a-InGaZnO₄ (cooled at 270 K/ps) with interstitial H, +1 charge state, OH with O bonded to Zn×2 (1.98/1.99 Å) and In (2.13 Å), d(H···O) = 1.47 Å to the next O by DFT-r2SCAN (remark: a learned potential made the glass; this method's wavenumbers just missed their lab check) => harmonic O–H bond-stretching wavenumber 2461 cm⁻¹